Computed values

Calculations on a Pb(Ta) center in HfZrTaSi₆ (P2) (1/4 substitution) with DFT-PBEsol yield a density of states within about 0.4 eV of the Fermi energy of 0.320 states/eV per atom.

With DFT-HSE06, we obtain for a neutral O vacancy (site 4 of 5) in Ca2VMnO7 (Cm) (33-atom cell) a mean outward displacement of first-shell atoms from the defect site of -0.171 angstrom and a greatest distance moved by any host atom of 2.663 angstrom.

Calculations on NiVO4 (C2/m) with DFT-PBEsol (remark: doubtful) yield a mean atomic volume of 11 Å^3/atom.

Calculations on the (110) surface plane of NiB (nickel monoboride) (I4₁/amd) (5.2 Å thick film) with r2SCAN+rVV10 yield a density of states within about 0.2 eV of the Fermi energy of 0.422 states/eV per atom.

With PBEsol+SOC, we obtain for a Va(V)[0] center in SrV₂O₅ (P2₁/m) (32-atom simulation cell) a maximum on-site orbital magnetic moment (absolute value) of 0.016 μ_B.

With DFT-HSE06, we obtain for a Ca(Cu)[0] center in CaPt₃Cu₂ (P6/mmm) (vs. pure elements, 36 atoms/cell) (remark: doubtful: it includes the strain energy of another functional's geometry) an E_f of 0.0 eV.

Calculations on the (010) surface plane of Y₄CuIn (P2₁/m) (7.0 Å thick film) with DFT-HSE06 yield a computed bandgap of 0.0 eV.

With DFT-HSE06, we obtain for the (001) surface plane of Ta₈Pt (Fmmm) (6.8 Å thick film) a computed bandgap of 0.0 eV.